{"formula": "UNiSb2", "sg": "P4/nmm", "xc": "HISS", "remark": "not the ground state", "density of states within about 0.2 eV of the Fermi level [states/eV per atom]": 0.298, "spin polarisation near the Fermi level [%]": 6.91, "largest spin moment on one atom [μB]": 1.931}
{"formula": "NbW2S3Se3", "sg": "P3m1", "xc": "HSEsol", "density of states within about 0.2 eV of the Fermi level [states/eV per atom]": 0.208}
{"formula": "MgLa3N", "sg": "Pmmm", "case": "-3% biaxial strain in the (010) plane, other dimensions held", "xc": "r2SCAN+SOC", "density of states within about 0.2 eV of the Fermi level [states/eV per atom]": 0.947, "energy relative to the unstrained cell [meV/atom]": 15.13, "mean in-plane stress, positive in tension [GPa]": -2.952}
{"formula": "Pt2Zn4InSi", "sg": "P-6m2", "xc": "optB86b-vdW", "density of states within about 0.2 eV of the Fermi level [states/eV per atom]": 0.194}
{"formula": "hafnium digermanide", "sg": "Cmcm", "case": "uniaxial [100] strain of -3%", "xc": "DFT (r2SCAN)", "density of states within about 0.2 eV of the Fermi level [states/eV per atom]": 0.269, "energy relative to the unstrained cell [meV/atom]": 8.937, "uniaxial stress, positive in tension [GPa]": -5.494}
{"formula": "YPt2Ge2", "sg": "P4/nmm", "case": "at 12 gigapascals", "xc": "DFT-PBEsol", "density of states within about 0.2 eV of the Fermi level [states/eV per atom]": 0.407}
{"formula": "Ba4Rh2Au2CN", "sg": "I4/mmm", "xc": "OFR2", "density of states within about 0.2 eV of the Fermi level [states/eV per atom]": 0.339}
{"formula": "LaNi2AsN", "sg": "Cmcm", "xc": "DFT-PBEsol", "density of states within about 0.2 eV of the Fermi level [states/eV per atom]": 0.698}
{"formula": "Y3Zn4Al2", "sg": "C2/m", "xc": "hybrid DFT (HSE06)", "density of states within about 0.2 eV of the Fermi level [states/eV per atom]": 0.514}
{"formula": "Sr6Pt2Au", "sg": "P-31m", "case": "(0001) biaxial strain, ε∥ = +2.4%, ε⊥ = 0", "xc": "MS-PBEl", "remark": "doubtful: the k-mesh, or the interpolation on it, may be too coarse", "density of states within about 0.2 eV of the Fermi level [states/eV per atom]": 0.561}
{"formula": "MgZrPd2", "sg": "Fm-3m", "xc": "LAK", "density of states within about 0.2 eV of the Fermi level [states/eV per atom]": 0.635, "mean Fermi velocity [10⁵ m/s]": 5.321}
{"formula": "gallium(II) sulfide", "sg": "Fm-3m", "case": "at the lattice parameters of GaSe", "xc": "WC", "density of states within about 0.2 eV of the Fermi level [states/eV per atom]": 0.508, "mean Fermi velocity [10⁵ m/s]": 7.448}
{"formula": "GeSiC2", "sg": "R3m", "xc": "rev-vdW-DF2", "density of states within about 0.2 eV of the Fermi level [states/eV per atom]": 0.173}
{"formula": "Ti4MoCo3", "sg": "P4/mmm", "xc": "DFT (LDA)", "density of states within about 0.2 eV of the Fermi level [states/eV per atom]": 0.948}
{"formula": "La2Pt2SiGe3", "sg": "Amm2", "case": "+3% uniaxial strain along [001]", "xc": "MS2", "density of states within about 0.2 eV of the Fermi level [states/eV per atom]": 0.369}
{"formula": "VMnAl2", "sg": "P4/mmm", "case": "(001)-plane biaxial strain: +3%", "xc": "DFT (r2SCAN)", "density of states within about 0.2 eV of the Fermi level [states/eV per atom]": 0.639, "mean Fermi velocity [10⁵ m/s]": 3.276, "spin polarisation near the Fermi level [%]": -27.56, "largest spin moment on one atom [μB]": 3.240}